Compound  Functional  Remark  Work of separation [J/m²]
monoclinic tantalum diarsenide (20-1)/tetragonal lithium hydroxide (001)  r2SCAN+rVV10  this method failed a lab check: work of separation  0.388